r2SCAN gives Bi3O11Rh3(10-10) (P-3m1) (remark: perhaps lowered by a distortion) a specific surface energy of 0.88 J m-2. HSE06 gives La2O11Ti4 (P21) a theoretical smallest valence-to-conduction band separation at the same k-point of 3.90 eV and a theoretical Eg (with SOC) of 3.85 eV. r2SCAN with the gap of HSE06, with independent particles predicts that Ag6BiLi11NaSb5 (P-4m2) has an extinction coefficient κ of the film at a wavelength of 365 nm of 2.38 and a thin-film refractive index (n) at λ = 365 nm of 4.09. r2SCAN+rVV10 gives CdSe3Sn (C2221) an atomic volume of 29.6 Å³ per atom.